First-principles data

Within r2SCAN, La$_2$CdO$_2$S$_2$ (space group P4$_2$/nmc) is found to have a volume of 21 Å^3/atom.